Hf8N (P2/m) / DFT (r2SCAN) / frequency of the highest optical mode at q = 0 neglecting LO–TO splitting: 535 1/cm
Ca15Eu(O2)16 (I4/mmm) / DFT (r2SCAN) / frequency of the highest optical mode at q = 0 neglecting LO–TO splitting: 920 1/cm
Cr5B4 (P42/mmc) / DFT (r2SCAN) / frequency of the highest optical mode at q = 0 neglecting LO–TO splitting: 855 1/cm